KCaCuF6 (Imma) was studied in r2SCAN, where its energy above the convex hull equals 26 meV per atom, its E$_{coh}$ equals 4.20 eV/atom and its crystal density equals 3.26 g/cm³.
Rb$_4$La$_3$NpSe$_8$ (rubidium lanthanum neptunium selenide) (R-3m) was studied in r2SCAN+rVV10, where its nearest-neighbour Np–Se distance equals 2.98 Å, its nearest-neighbour La–Se distance equals 3.02 Å and its nearest-neighbour Rb–Se distance equals 3.44 Å.
Within r2SCAN+rVV10, Ag2CuSnSe3S (Cm) is found to have a Re(ε) at 633 nm of 4.7 and an optical dielectric constant (imaginary part, 633 nm) of 5.6.
Within r2SCAN + SOC, Pa(PO$_4$)F$_2$ (Pmmn) is found to have a r2SCAN gap with SOC of 3.47 eV.
Within r2SCAN, PbMgOsO$_6$ (lead magnesium osmium oxide) (P312) is found to have a ΔH$_f$ of -1.49 eV/atom.
InVO$_4$-V was studied in GW (G₀W₀@r2SCAN), where its calculated band gap equals 2.96 eV.
Within r2SCAN, Sr$_2$La$_2$MgRu$_3$O$_{12}$ (P1) is found to have a bulk elastic modulus of 170 GPa.
Within r2SCAN, the La-Ni-Bi compound La$_3$Ni$_3$Bi$_4$ (I-43d) is found to have an absorption cross section per particle volume (C$_{abs}$/V) for a small sphere immersed in water, 400 to 700 nm of 11 μm²/μm³ and an absorption cross section per particle volume (C$_{abs}$/V) for a small sphere immersed in water, 700 to 1350 nm of 6.3 μm²/μm³.
CmHAt$_2$ (P6$_3$/mmc) was studied in r2SCAN+rVV10, where its ΔH$_f$ equals -1.12 eV/atom.
Cs$_2$Cu$_2$PaS$_4$ (cesium copper protactinium sulfide) (C2/m) was studied in r2SCAN+rVV10, where its 5p-projected electron count per Cs site in the occupied bands equals 5.9, its band center ε_5p − E$_{VBM}$ of occupied Cs states equals -10.38 eV, its 3d-projected electron count per Cu site in the occupied bands equals 9.7, its band center ε_3d − E$_{VBM}$ of occupied Cu states equals -3.29 eV, its 6d-projected electron count per Pa site in the occupied bands equals 2.7 and its 5f-projected electron count per Pa site in the occupied bands equals 1.8.
Within r2SCAN, Mg$_4$RuIrGe$_2$ (magnesium ruthenium iridium germanide) (P-6m2) is found to have a shear modulus of elasticity of 56.1 GPa, a Young's modulus (Y) of 143 GPa, a Poisson ratio of 0.27, a crystal density of 6.40 g/cm³, a bulk modulus (K) of 95.3 GPa and an elastic anisotropy index Aᵁ of 0.33.
Mn2CuGe2 (Pmma) was studied in r2SCAN, where its C$_{44}$ equals 51.0 GPa, its C$_{55}$ equals 43.4 GPa and its C$_{66}$ equals 65.6 GPa.
Within r2SCAN, the Fe-Al compound Fe$_2$Al (Pnma) is found to have a C$_{11}$ of 282 GPa, a C$_{12}$ of 95.2 GPa, a C$_{13}$ of 27.5 GPa, a C$_{22}$ of 216 GPa, a C$_{23}$ of 126 GPa and a C$_{33}$ of 292 GPa.
LaCuTa$_2$O$_7$Br (P4/mmm) was studied in r2SCAN, where its mean Cu spin magnetic moment including the spin polarization it induces equals 0.86 μ_B.
NaSrPS$_4$ (P2$_1$/m) was studied in r2SCAN, where its r2SCAN gap without SOC equals 2.78 eV.
Na2NpVO6 (C2/m) was studied in r2SCAN, where its Np-site μ$_{spin}$ magnitude (incl. SOC) equals 0.90 μ_B and its V-site μ$_{spin}$ magnitude (incl. SOC) equals 0.71 μ_B.